Calculations on a Hf atom (bonded to 5 O at 1.89 to 2.12 Å; 3.5 Å from the defect's centre; 3.4 Å into the amorphous HfO2 from the electrode's outer plane) at La on Hf's site (2.9 Å into the amorphous HfO2 from the electrode's outer plane) in a stack of a-HfO2 between two TiN(001) contacts (5.2 extra O/nm²) with LAK ΔSCF on r²SCAN geometries (remark: atoms' shifts narrowly missed their lab check; one small model of the interface; the stack has a lower, rebuilt form; includes a wider rearrangement of the stack; atoms move off their sites; the oxide's binding energies are probably too high) yield a Hf 4f core-level shift relative to the free HfF4 molecule (solid BE from EF, molecular BE from E_vac) of -9.45 eV.